amorphous In-Ga-Zn oxide (In:Ga:Zn = 1:1:4), Zn atom (bonded to 3 O and 1 H; to 4 O without the defect; 1.80 Å from the defect) at an O vacancy holding one H (charge -1; as H on metal; the missing O was bonded to 1 In, 1 Ga and 2 Zn; nearest metals Ga at 1.9 Å, Zn at 2.1 Å, In at 2.4 Å, Zn at 2.6 Å and In at 3.3 Å) by DFT-r2SCAN (remark: such values missed their lab check; a learned potential made the glass; it may ionize in a larger cell; metals trap two of the electrons, and in HSE06 such forms are almost never as stable as charge +1) → ⁶⁷Zn quadrupolar coupling constant C_Q -24.2 MHz, asymmetry ηQ of the quadrupole coupling tensor 0.81
Ga-Zn-O in the amorphous phase (Ga:Zn at. ratio 2:1), Zn atom (bonded to 4 O; 3.73 Å from the defect) at an O vacancy (charge +2; the missing O was bonded to 2 Ga and 1 Zn; nearest metals Zn at 2.6 Å, Zn at 3.0 Å, Ga at 3.1 Å, Ga at 3.2 Å and Ga at 3.6 Å) by HSE06 on r2SCAN geometries (remark: such values missed their lab check; a learned potential made the glass) → ⁶⁷Zn quadrupolar coupling constant C_Q -18.3 MHz
In-Zn-O in the amorphous phase (In:Zn at. ratio 1:2), Zn atom (bonded to 4 O; 3.88 Å from the defect) (the lower in coupling of 2 such) at an O vacancy (charge 0; the missing O was bonded to 4 Zn; nearest metals Zn at 1.6 Å, Zn at 1.7 Å, Zn at 1.8 Å, Zn at 2.4 Å and Zn at 3.4 Å) by HSE06 on r2SCAN geometries (remark: such values missed their lab check; a learned potential made the glass) → ⁶⁷Zn quadrupolar coupling constant C_Q 15.8 MHz
In-Ga-Zn oxide (amorphous, 2:1:3 metal atomic ratio), Zn atom (bonded to 4 O; 3.90 Å from the defect) at an O vacancy holding one H (charge +1; as H on metal; the missing O was bonded to 2 In and 2 Zn; nearest metals Zn at 1.8 Å, In at 2.0 Å, In at 2.5 Å, Zn at 2.7 Å and In at 3.5 Å) by DFT-r2SCAN (remark: such values missed their lab check; a learned potential made the glass) → ⁶⁷Zn quadrupolar coupling constant C_Q -19.2 MHz, asymmetry ηQ of the quadrupole coupling tensor 0.38
amorphous In-Zn oxide (In:Zn = 1:3), Zn atom (bonded to 4 O; 3.37 Å from the defect) at interstitial H (charge -1; as a hydroxyl; nearest metals In at 2.6 Å, Zn at 2.7 Å, In at 2.7 Å, Zn at 2.9 Å and Zn at 2.9 Å) by DFT-r2SCAN (remark: such values missed their lab check; a learned potential made the glass; it may ionize in a larger cell; metals trap two of the electrons, and in HSE06 such forms are almost never as stable as charge +1; includes a lasting rearrangement of the glass) → ⁶⁷Zn quadrupolar coupling constant C_Q 43.4 MHz, asymmetry ηQ of the quadrupole coupling tensor 0.35
In-Ga-Zn oxide (amorphous, 1:3:6 metal atomic ratio), Zn atom (bonded to 5 O; 3.32 Å from the defect) at an O vacancy holding one H (charge -1; as H on metal; the missing O was bonded to 1 In, 1 Ga and 2 Zn; nearest metals Zn at 1.9 Å, Zn at 2.0 Å, Ga at 2.0 Å, In at 2.2 Å and Zn at 2.8 Å) by DFT-r2SCAN (remark: such values missed their lab check; a learned potential made the glass; it may ionize in a larger cell; metals trap two of the electrons, and in HSE06 such forms are almost never as stable as charge +1) → ⁶⁷Zn quadrupolar coupling constant C_Q 12.6 MHz, asymmetry ηQ of the quadrupole coupling tensor 0.63
InGaZnO₄ with an amorphous structure, Zn atom (bonded to 5 O; 3.75 Å from the defect) at an O vacancy with one H 2.3 Å away (charge -1; as H on metal; the missing O was bonded to 3 In and 1 Ga; the metals nearest to the vacant site are In at 1.9 Å, In at 1.9 Å, Ga at 2.1 Å, In at 2.6 Å and Ga at 3.6 Å) by DFT-r2SCAN (remark: such values missed their lab check; a learned potential made the glass; it may ionize in a larger cell; metals trap two of the electrons, and in HSE06 such forms are almost never as stable as charge +1) → ⁶⁷Zn quadrupolar coupling constant C_Q -16.5 MHz, asymmetry ηQ of the quadrupole coupling tensor 0.51
amorphous In-Ga-Zn oxide (In:Ga:Zn = 1:2:1), Zn atom (bonded to 4 O; 3.03 Å from the defect) at interstitial H (charge +1; as a hydroxyl; nearest metals Ga at 2.5 Å, In at 2.7 Å, In at 3.0 Å, Zn at 3.0 Å and Ga at 3.1 Å) by LAK on r2SCAN geometries (remark: such values missed their lab check; a learned potential made the glass; the sign means little, as η is near 1) → ⁶⁷Zn quadrupolar coupling constant C_Q -19.2 MHz
Ga-Zn-O in the amorphous phase (Ga:Zn at. ratio 1:1), Zn atom (bonded to 4 O at 1.89 to 2.01 Å), defect-free quenched configuration #4 by HSE06 on r2SCAN geometries (remark: such values missed their lab check; a learned potential made the glass) → ⁶⁷Zn quadrupolar coupling constant C_Q -18.7 MHz
Ga-Zn-O in the amorphous phase (Ga:Zn at. ratio 1:5), Zn atom (bonded to 4 O at 1.92 to 2.07 Å) (the lower in coupling of 2 such), defect-free quenched configuration #5 by DFT-r2SCAN (remark: such values missed their lab check; a learned potential made the glass) → ⁶⁷Zn quadrupolar coupling constant C_Q 17.0 MHz, asymmetry ηQ of the quadrupole coupling tensor 0.25
In-Zn-O in the amorphous phase (In:Zn at. ratio 2:1), Zn atom (bonded to 4 O at 1.97 to 2.05 Å), defect-free quenched configuration #4 by HSE06 on r2SCAN geometries (remark: such values missed their lab check; a learned potential made the glass; the sign means little, as η is near 1) → ⁶⁷Zn quadrupolar coupling constant C_Q 14.2 MHz
amorphous In-Zn oxide (In:Zn = 1:5), Zn atom (bonded to 4 O; to 5 O without the defect; 2.46 Å from the defect) at an O vacancy (charge +2; the missing O was bonded to 4 Zn; nearest metals Zn at 2.0 Å, Zn at 2.1 Å, Zn at 2.3 Å, Zn at 2.5 Å and Zn at 3.3 Å) by HSE06 on r2SCAN geometries (remark: such values missed their lab check; a learned potential made the glass; includes a lasting rearrangement of the glass) → ⁶⁷Zn quadrupolar coupling constant C_Q 41.4 MHz
In-Ga-Zn oxide (amorphous, 5:1:6 metal atomic ratio), Zn atom (bonded to 4 O; 2.70 Å from the defect) at an O vacancy holding two H (charge 0; as two H on metals; the missing O was bonded to 1 In and 2 Zn; nearest metals Zn at 1.9 Å, In at 2.1 Å, Zn at 2.1 Å, Zn at 2.8 Å and Zn at 3.0 Å) by HSE06 on r2SCAN geometries (remark: such values missed their lab check; a learned potential made the glass; includes a lasting rearrangement of the glass) → ⁶⁷Zn quadrupolar coupling constant C_Q 33.2 MHz
In-Ga-Zn oxide (amorphous, 1:4:1 metal atomic ratio), Zn atom (bonded to 5 O; 3.92 Å from the defect) at an O vacancy holding one H (charge -1; as H on metal; the missing O was bonded to 3 Ga; nearest metals Ga at 1.6 Å, Ga at 1.7 Å, Ga at 2.1 Å, Ga at 3.4 Å and Ga at 3.5 Å) by DFT-r2SCAN (remark: such values missed their lab check; a learned potential made the glass; metals trap two of the electrons, and in HSE06 such forms are almost never as stable as charge +1) → ⁶⁷Zn quadrupolar coupling constant C_Q 14.5 MHz, asymmetry ηQ of the quadrupole coupling tensor 0.56
In-Ga-Zn oxide (amorphous, 3:2:1 metal atomic ratio), Zn atom (bonded to 4 O; 3.12 Å from the defect) at an O vacancy holding two H (charge 0; as two H on metals; the missing O was bonded to 1 In and 2 Ga; nearest metals Ga at 2.1 Å, In at 2.1 Å, Ga at 2.4 Å, Ga at 3.2 Å and In at 3.7 Å) by LAK on r2SCAN geometries (remark: such values missed their lab check; a learned potential made the glass) → ⁶⁷Zn quadrupolar coupling constant C_Q 17.3 MHz
In-Ga-Zn oxide (amorphous, 2:3:1 metal atomic ratio), Zn atom (bonded to 5 O; 3.98 Å from the defect) at an O vacancy (charge 0; the missing O was bonded to 2 In, 1 Ga and 1 Zn; nearest metals Zn at 1.6 Å, Ga at 1.7 Å, In at 2.4 Å, In at 2.6 Å and In at 3.5 Å) by LAK on r2SCAN geometries (remark: such values missed their lab check; a learned potential made the glass) → ⁶⁷Zn quadrupolar coupling constant C_Q 38.2 MHz